DFT results

Q: What does DD-PBE0 give for H_i defect in amorphous In-Si oxide, cation ratio In:Si = 5:1 (18 sampled sites that can trap electrons, Fermi level at the conduction band minimum) (remark: a learned potential made the glass; not checked against measurements)?
A: The share of sites whose stable charge is +1 is 100 %.

Task: estimate the DD-PBE0 result for H_i defect in amorphous In-Y oxide, cation ratio In:Y = 5:1 (12 sampled sites that can trap electrons, Fermi level at the conduction band minimum) (remark: a learned potential made the glass; not checked against measurements).
Answer: share of sites whose stable charge is +1 100 %